WC-type niobium mononitride(11-20) slab (space group #187), 4.4 Å thick film / PBEsol / surface formation energy: 3.3 J/m2